Simulation summary

KB2SbO6 (space group R-3, rhombohedral), Ti-on-Sb substitution (TiSb), 1/4 substitution
functional: vdW-DF2
net spin moment of the cell: 1 μB
largest spin moment on one atom: 0.112 μB

chalcopyrite GaCuS2, Sn-on-Ga substitution (SnGa), 1/8 substitution
functional: DFT (PBEsol)
remark: doubtful
net spin moment of the cell: 0.094 μB
largest spin moment on one atom: 0.013 μB